Task: estimate the r²SCAN result for Sr₈In₂P (space group No. 12).
Answer: V/N 44.8 Å³ per atom

Task: estimate the r²SCAN result for Ir2HfAl (space group I4/mmm).
Answer: V/N 15.6 Å³ per atom

Q: What does r²SCAN give for YSc₃Zn₈ (space group No. 156)?
A: The V/N is 17.1 Å³ per atom.

Q: What does r²SCAN+rVV10 give for CeGdSi₂I₂ (space group No. 156)?
A: The V/N is 28.6 Å³ per atom.